First-principles data

According to rev-vdW-DF2, the reaction Mo((CH3)3CN)2(N(CH3)2)2* → Mo((CH3)3CN)(N(CH3)2)2* + (CH3)3CN* on Mo(110) precovered with 4.6 CO per nm² (1.75 nm² cell) has a Mo-N bond length in the transition state (breaking bond) of 3.70 Å, a TS imaginary mode frequency with a frozen slab (absolute value) of 98 cm-1, a net Bader charge on the adsorbate in the activated complex of -1.23 e and a zero-point energy correction to the forward activation energy of 0.00 eV.
According to harmonic transition-state theory on optB88-vdW//rev-vdW-DF2, the reaction AlH(CH3)2* → AlH(CH3)* + CH3* on Al-terminated Al3Ti(110) precovered with 3.6 N(CH3)2 per nm² (1.4 nm² cell) (remark: the same calculation in rev-vdW-DF2 missed its lab check on clean surfaces' barriers; the layer rearranges into a higher form than its reference, and a lower one may exist; an adsorbed state may be short-lived; it may split as it lands; the saddle has no imaginary mode on a rigid slab) has a log10 k_fwd (s⁻¹) at 200 °C of 10.6, a log10 k_fwd (s⁻¹) at 300 °C of 10.9 and a log10 k_fwd (s⁻¹) at 400 °C of 11.0.
At the RPBE-D3//r2SCAN+rVV10 level, SiMe3(NMe2) adsorbed on bare β-Si3N4(10-10) (coverage 0.76 per nm², intact) (remark: not checked against measurements; a bond of the surface opens) shows an adsorption energy (negative if bound) of -2.88 eV.
According to DLPNO-CCSD(T)/CBS//B3LYP-D4 plus ωB97M-V/SMD solvation, the Br2 + SiH2(GeH3)2 reaction yielding GeH3Br + SiH2Br(GeH3) in water (undissociated molecules at 1 mol/L in pure water, no explicit solvent) (remark: checked against only a few measurements) has a ΔrG(25 °C) of -249.6 kJ mol⁻¹.
At the RPBE level, diffusion of the pair of substitutional W and a vacancy on Si sites along the (113) twin boundary in C54 TiSi2 (with a the shortest axis and c the longest) (remark: not checked against measurements) shows a segregation energy of the defect from the TiSi2 lattice interior (negative = trapped at the boundary) of -2.79 eV.
According to hybrid DFT (HSE06), hydrogen interstitial defect in a-In-Y-O, In/Y = 5/1 (mean over sites, Fermi level at the conduction band minimum, against ½H2) (remark: a learned potential made the glass; not checked against measurements) has a formation energy in charge state +1 of -0.73 eV and a formation energy E_form at net charge -1, using only hydride-type structures at net charge -1 of 1.11 eV.
At the HSE06 on r2SCAN geometries level, a Ga atom (bonded to 4 O; 3.55 Å from the defect) at an O vacancy holding two H (charge +2; as one H on metal and a hydroxyl; the missing O was bonded to 1 In, 1 Ga and 2 Zn; nearest metals Zn at 1.9 Å, Zn at 2.0 Å, Ga at 2.2 Å, In at 2.4 Å and Ga at 3.5 Å) in In-Ga-Zn oxide (amorphous, 1:4:1 metal atomic ratio) (remark: such values missed their lab check; a learned potential made the glass; the structure isn't a minimum in HSE06) shows a nuclear quadrupole coupling constant C_Q of ⁷¹Ga of 25.4 MHz.
According to hybrid DFT (HSE06), F replacing O next to Y replacing Zr in HZO (Pc) (polar orthorhombic phase, Hf and Zr in alternate (001) planes, charge +1, spin 1/2, on the O site with 1 Hf and 2 Zr at a mean 2.11 Å, about C1 symmetry, nucleus: Y with 1 F at 2.20 Å and 6 O at 2.20 to 2.37 Å, part of the defect, 2.37 Å from the atom with the most spin) (remark: a lower, rearranged state exists) has a spin density integrated over the atom's Voronoi cell of -0.002 electrons and an integrated d spin density inside the atomic PAW sphere of -0.003 electrons.
According to r2SCAN with half a core hole, a random O atom in reduced-density amorphous InGaZnO4 (ρ = 5.53 g cm⁻³) (defect-free) (remark: such values missed their lab check; a learned potential made the glass) has an onset energy E_onset of the O K absorption edge at 0.25 Mb (average of 64 site values, 1 eV broadening, calibrated against the measured ZnO peak) of 532.03 eV, an O K-edge XANES onset energy (minimum across 64 sites, 0.25 Mb cross-section criterion, 1 eV broadening, energy scale aligned with the measured ZnO peak) of 530.55 eV, an upper end of the range of oxygen K-edge onsets across 64 sites (defined at 0.25 Mb, 1 eV spectral broadening, energy axis calibrated with the measured ZnO peak) of 533.04 eV, a 1σ dispersion in the onset position of the oxygen K absorption edge over 64 sites of 0.51 eV, a mean E_onset at the O K edge (5 sites bonded to 2 Ga + 1 Zn, threshold 0.25 Mb, broadening 1 eV, calibrated to expt. ZnO peak) of 532.56 eV and a mean E_onset at the O K edge (5 sites bonded to 1 Ga + 2 Zn, threshold 0.25 Mb, broadening 1 eV, calibrated to expt. ZnO peak) of 532.35 eV.
According to DFT (r2SCAN), a Si atom (bonded to 3 O at 1.65 to 1.71 Å and 1 C at 1.84 Å; bonded to the added C; 3.0 Å into the amorphous SiO2 from the electrode's outer plane) at C on O's site (1.4 Å outside the electrode's outer plane) in a stack of amorphous SiO2 capacitor with Mo(110) electrodes and 1.8 excess O atoms per nm² (remark: one small model of the interface; the stack has a lower, rebuilt form) has a ground-state QTAIM charge of Si of 3.19 e and an electron gain on the core-hole atom in bands within about 1 eV of the Fermi level of 0.03.
At the rev-vdW-DF2 level, the band of the rock of NH2 bonded to Si (2 modes per cell) at the reacting site after the step N-H* + SiMe3(NMe2) → N-SiMe3* + HNMe2 on Si(100)-(2×1), with one NH2 and one H on each dimer, and every NH2 on the same side of the row (1.2 nm² cell) (remark: the product may have lower forms) shows a harmonic vibrational frequency (intensity-weighted average) of 852 cm-1.
According to ωB97M-V//ωB97X-D3(BJ), the gas-phase abstraction reaction between Rh(Me-amd)(CO)2 and fluorine atoms producing Rh(CH3NC(CH2)NCH3)(CO)2 plus HF (Me-amd: N,N'-dimethylacetamidinate) (remark: this method missed its lab check on transition metals' reaction enthalpies) has a ΔrH(298 K) of -156.1 kJ mol⁻¹, a molar Gibbs energy change on reaction at 100 °C and a pressure of 1 bar of -161.4 kJ mol⁻¹, a molar Gibbs energy change on reaction at 200 °C and a pressure of 1 bar of -163.4 kJ mol⁻¹, a molar Gibbs energy change on reaction at 300 °C and a pressure of 1 bar of -165.6 kJ mol⁻¹ and a molar Gibbs energy change on reaction at 400 °C and a pressure of 1 bar of -167.9 kJ mol⁻¹.
According to DFT (r2SCAN), Y-doped InP (F-43m, 3.1×10²⁰ cm⁻³, 1.56% of In sites substituted) (periodic array of neutral dopants, at the undoped r2SCAN+rVV10 lattice, site symmetry -43m) (remark: not checked against measurements) has an average first-shell distance around yttrium of 2.673 Å, an off-centre displacement of yttrium of 0.00 Å and a ⟨dNN⟩ of the replaced atom in the pure host of 2.549 Å.
At the rev-vdW-DF2 level, an ordered monolayer of the alcohol C8H18O (R-OH → RO* + ½ H2, R = octyl) on bare RuAl(110) (5.32 molecules per nm², 2 per cell) (remark: r2SCAN+rVV10's magnetism here may be an artefact) shows a number of gauche defects in the tails of 0 per cell, a mean count of surface attachment bonds of 3 per molecule, an average length of the bonds between the molecule's oxygen and surface aluminum of 1.98 Å and an average length of the bonds between the molecule's oxygen and surface ruthenium of 2.48 Å.
At the r2SCAN on r2SCAN+rVV10 geometries level, a C atom (in CHO2; bonded to H and 2 O) of reacted HCOOH (split into CHO2 (on Hf) and H (on O)) on clean m-HfO2(001) (coverage 0.95 per nm²) (remark: the surface is metastable, as it has a lower form; other products may be lower) shows a ground-state QTAIM charge of C of 1.69 e.
According to HSE06 ΔSCF on r2SCAN geometries, an O atom (neighbours Zn at 1.83 Å (which has 3 O), Ga at 1.86 Å (4 O), Ga at 1.91 Å (4 O); 3.4 Å from the defect) at an O vacancy (charge +2; the missing O was bonded to 2 In and 2 Zn; nearest metals Zn at 1.8 Å, In at 2.3 Å, In at 2.3 Å, Zn at 2.8 Å and Ga at 3.3 Å) in In-Ga-Zn oxide (amorphous, 1:1:2 metal atomic ratio) (remark: not checked against measurements; a learned potential made the glass; without the cell's charged background, about 0.2 eV higher per unit of positive charge) has a XPS chemical shift ΔEb of the O 1s level relative to its mean in the defect-free film of 0.63 eV.
According to r2SCAN+rVV10//rev-vdW-DF2, the CH3CH2OH adsorbate on Ru(0001) precovered with acetylacetonate (acac) at an areal density of 2.5 nm⁻² (1.59 nm² cell, acac: acetylacetonate) (remark: the same calculation in rev-vdW-DF2 missed its lab check on clean surfaces) has an adsorption energy E_ads (negative = bound) of -1.07 eV.
According to hybrid DFT (HSE06), extra O atom at an interstitial site near the amorphous HfO2/amorphous In2O3 interface (1.0 Å into the amorphous In2O3 from interface 1, bonded to 1 Hf + 2 In at charge +2, bonded to 2 Hf + 2 In at charge -2, Fermi level at the VBM of amorphous In2O3, against O2 molecules) (remark: one site in one model; the defect moves or rebonds away from this site; not checked against measurements) has a defect formation energy in charge state +2 of -1.66 eV.
At the DFT (r2SCAN) level, Mg replacing Si next to Ti replacing Si in 4H-silicon carbide (4H polytype, charge 0, C1 symmetry, local vibrational mode: the 3rd highest of 4, mostly of atoms other than the defect's Mg, in a phonon gap) (remark: its lab check passed, but had no case like this; the ground state's spin is unsure) shows a ν_harm of 659 cm-1, a harmonic mode frequency ω (defect Mg as ²⁶Mg instead of ²⁴Mg) of 658 cm-1 and a wavenumber ν̃ in the harmonic approximation (C-13 rather than C-12 at a site 2.12 Å away from the defect's Mg) of 644 cm-1.
At the r2SCAN+rVV10 level, an O atom (in C9H21O3Ti; bonded to C and Ti; one of 2 alike) of the adsorbed product of the step O-H* + Ti(OiPr)4 → O-Ti(OiPr)3* + iPrOH on hydroxylated (0001) surface of wurtzite ZnO with 5.6 bridging OH groups per nm² (coverage 0.92 per nm²) (remark: the slab has an unscreened polarization field; the product may have lower forms) shows an O-C bond distance of 1.41 Å, an O-Ti bond distance of 1.88 Å and a vertical distance above the highest heavy atom of the adsorbate-free surface of 2.8 Å.
At the rev-vdW-DF2 on r2SCAN+rVV10 geometries level, one H2 molecule on free-standing graphene with a trivacancy (remark: r2SCAN+rVV10 missed its lab check on the few such cases measured; the molecule can also react with the sheet) shows an E_ads (physisorption, negative = bound) of -0.057 eV.
At the DD-r2SCAN level, Mn on B's site in cubic BAs (F-43m) (in its lowest form at each charge) (remark: not checked against measurements) shows an algebraically smallest eigenvalue of Pij, the elastic dipole tensor, in the +1 charge state with EF at the valence-band edge (positive if the crystal expands) of 11.0 eV, a P2 (principal elastic dipole components ordered P1 ≤ P2 ≤ P3, positive = expansive), q = +1, EF = E_VBM of 11.5 eV and a largest elastic dipole eigenvalue at charge +1, Fermi energy at the valence-band maximum (positive if the lattice expands) of 21.4 eV.
According to HISS + one-dimensional multiphonon theory with HSE06 coupling, Ir replacing Ge in rutile germanium dioxide (net spin 1 μB at charge 0 and 0 μB at charge -1) (remark: other routes probably dominate; such values missed their lab check badly, and real capture can be far faster) has a hole capture cross section by direct multiphonon emission at room temperature for the defect in charge state -1 of 1.6e-24 cm².
At the PBEsol on HSE06 geometries level, Ge on Y's site next to Si on Y's site in cubic Y2O3 (Ia-3) (charge +1, spin 1/2, on the Y site with 6 O at a mean 2.28 Å and the Y site with 6 O at a mean 2.28 Å, about C1 symmetry, nucleus: Si with 4 O at 1.66 to 1.69 Å, part of the defect, 3.97 Å from the atom with the most spin) (remark: this charge is never the stable one) shows a spin density integrated over the atom's Voronoi cell of 0.001 electrons.